crystal; space group; functional; result
barium rhodium germanide (BaRhGe₂); Cmcm; DFT (r2SCAN); "d_NN(Rh–Ge) 2.48 angstrom; d_NN(Ba–Ge) 3.35 angstrom"
strontium palladium plutonium oxide (SrPdPuO₆); P-31c; DFT (r2SCAN); maximum spin moment within an atomic sphere 2.04 μ_B